DFT results

compound; symmetry; case; functional; remark; result; expt.
HfS3; Cmcm, orthorhombic; phosphorus dopant on a sulfur site, 8g site at (0.2, 0.91, 0.25); r2SCAN+rVV10 with HSE06 band edges; further charges may be stable; "(3+/+) thermodynamic transition level above the valence band edge 0.21 eV; (3+/+) thermodynamic transition level below the conduction band edge 1.58 eV; (+/0) thermodynamic transition level above the valence band edge 0.67 eV; (+/0) thermodynamic transition level below the conduction band edge 1.12 eV; (0/-) thermodynamic transition level above the valence band edge 1.13 eV; (0/-) thermodynamic transition level below the conduction band edge 0.66 eV"; -
SiC; -; diffusion of silicon-site aluminum via silicon vacancies, 4H, q = -1, unpaired electrons: 2; RPA+ on HSE06's orbitals; "The program warned of gap_may_close and lost_moment; this method missed its lab check"; migration barrier in the (0 0 1) plane 5.42 eV; -
Nb3VS6(10-10) surface; P6_322, hexagonal; outermost layer a half-occupied layer of Nb2S4, subsurface Nb2VS4; DFT-r2SCAN; -; surface energy γ 1.7 J/m^2; -
HoAl3(BO3)4(01-12) surface; R32, rhombohedral; outermost layer O, subsurface HoBO (out of HoAlB2O2) and O, from the bulk band edges; DFT-HSE06; 4f levels left out; ionization potential 8.5 eV; -
m-HfO2; -; niobium dopant on a hafnium site; DFT-r2SCAN; -; "(+/0) thermodynamic transition level above the valence band edge 3.15 eV; (0/-) thermodynamic transition level above the valence band edge 3.76 eV"; -
diamond-cubic Ge; Fd-3m; Al on Ge's site next to Bi on Ge's site; DFT-HSE06; shallow levels aren't counted; equilibrium charge state over the whole gap 0 e; -
ordered W0.5Mo0.5TeSe; P-6m2, hexagonal; missing selenium atom, at the chemical potential limit most favorable to the defect; r2SCAN+rVV10 with HSE06 band edges; further charges may be stable; formation energy for EF in the middle of the band gap 2.85 eV; -
EuAl2Ge; Pnma; (001) surface, ending in Al over EuGe; DFT-r2SCAN; -; outward relaxation of surface Al atoms relative to the slab center -0.09 Å; -
Al2Si2O5(OH)4; P1, triclinic; -; r2SCAN+rVV10; -; "layer thickness d (between outermost atomic centres) 5.25 Å; interlayer distance in the bulk crystal 7.06 Å; closest atomic contact between neighboring layers 1.99 Å"; -
α-Al2O3; R-3c; C on Al's site next to Zr on Al's site; PBE0; C_Al–Zr_Al(0) has rearranged away from the named sites; (2+/0) thermodynamic transition level above the valence band edge 4.60 eV; -
scheelite-type RbReO4; -; neutral missing rubidium atom, Rb-rich conditions; DFT-r2SCAN; -; formation energy E_f 6.8 eV; -
KAg5S3; P-62c, hexagonal; missing potassium atom, at (0, 0, 0) on Wyckoff site 2a, growth optimized to form this defect; r2SCAN with HSE06 band edges; -; "formation energy at the VBM for charge state 0 0.96 eV; formation energy at the VBM for charge state -1 1.10 eV"; -
Ba2ZnN2(001) surface; I4/mmm, tetragonal; outermost layer Ba, subsurface N; DFT-r2SCAN; -; surface energy γ 0.7 J/m^2; -
Li5TaO5(110) surface; C2/m, monoclinic; outermost layer a half-occupied layer of O, subsurface Li, from the bulk band edges; DFT-r2SCAN; -; E_vac − E_CBM 1.7 eV; -
MgO(110) surface; -; outermost layer MgO, subsurface MgO, from the bulk band edges; DFT-r2SCAN; -; ionization potential 5.8 eV; MgO (Fm-3m): ionisation energy = 6.7 eV (MIES)
La2Pd2O5; P4_2/m, tetragonal; missing palladium atom; DFT-HSE06; further charges may be stable; "(-/2-) thermodynamic transition level above the valence band edge 0.75 eV; (-/2-) thermodynamic transition level below the conduction band edge 2.12 eV"; -
AgMgInSe3(010) surface; Cm, monoclinic; outermost layer AgMgInSe3, subsurface AgMgInSe3; r2SCAN+rVV10; -; surface energy γ 0.5 J/m^2; -
NiTi4S8(20-1) surface; C2/m, monoclinic; outermost layer 4 S, subsurface Ti and, on the other side, outermost layer Ni, subsurface 4 S; DFT-r2SCAN; -; "mean surface energy γ 0.32 J/m^2; directionally averaged mean tensile surface stress f -0.6 N/m"; -
La4Mg7Ge6(100) surface; C2/m, monoclinic; outermost layer La, subsurface Mg; DFT-r2SCAN; -; surface energy γ 0.9 J/m^2; -
CsGaCl4(100) surface; Pnma, orthorhombic; outermost layer Cl, subsurface Cs, from the bulk band edges; DFT-HSE06; -; ionization potential 8.0 eV; -
β-Ga2O3; -; interstitial gallium; PBE0; -; (3+/+) thermodynamic transition level above the valence band edge 3.96 eV; -
KH2PO4; Fdd2; (110) surface, ending in H over HO2; DFT-r2SCAN; -; surface energy γ 0.3 J/m^2; -
A15-type V3Ge; -; migration of the vanadium interstitial, path: the easiest; r2SCAN on a learned potential's paths; -; activation barrier for hopping 0.07 eV; -
Ca6HfO8; Fm-3m; (100) surface, ending in Ca2HfO4 over O, from the bulk band edges; DFT-r2SCAN; -; E_vac − E_CBM 0.4 eV; -
Ba2Ge; Pnma; interstitial Ba; r2SCAN with HSE06 band edges; further charges may be stable; "(2+/+) thermodynamic transition level above the valence band edge 0.30 eV; (2+/+) thermodynamic transition level below the conduction band edge 0.02 eV; (+/0) thermodynamic transition level above the valence band edge 0.31 eV; (+/0) thermodynamic transition level below the conduction band edge 0.00 eV"; -
Ag5Pb2O6(0001) surface; P-31m, trigonal; outermost layer a half-occupied layer of Pb, subsurface 3 O; DFT-r2SCAN; -; outward relaxation of surface Pb atoms relative to the slab center -0.16 Å; -
Cu3PSe2S2; Pmn21; (100) surface, ending in CuPSe2 over S, from the bulk band edges; DFT-HSE06; -; E_vac − E_CBM 4.4 eV; -
stillwellite-type BaBPO5(10-10) surface; -; outermost layer a half-occupied layer of O, subsurface a half-occupied layer of O and BaP, from the bulk band edges; DFT-r2SCAN; -; ionization potential 7.2 eV; -
DyNi2Ge2(001) surface; I4/mmm, tetragonal; outermost layer Dy, subsurface Ge and, on the other side, outermost layer Ge, subsurface 2 Ni; DFT-r2SCAN; -; "mean surface energy γ 1.52 J/m^2; directionally averaged mean tensile surface stress f 0.2 N/m"; -
Ir3Si4(011) surface; Pnma, orthorhombic; outermost layer Si, subsurface Si; DFT-r2SCAN; -; outward relaxation of surface Si atoms relative to the slab center -0.25 Å; -
LaInS3; Pnma, orthorhombic; holmium dopant on a lanthanum site; DFT-HSE06; 4f levels left out; "(2+/0) thermodynamic transition level above the valence band edge 0.73 eV; (2+/0) thermodynamic transition level below the conduction band edge 1.06 eV"; -
BaSiO3; R-3m, rhombohedral; missing oxygen atom, 18h position, fractional coordinates 0.14, 0.86, 0.56, optimal growth conditions for forming this defect; r2SCAN with HSE06 band edges; further charges may be stable; "formation energy at the VBM for charge state +2 -5.71 eV; formation energy at the VBM for charge state +1 -2.06 eV; formation energy at the VBM for charge state 0 1.69 eV"; -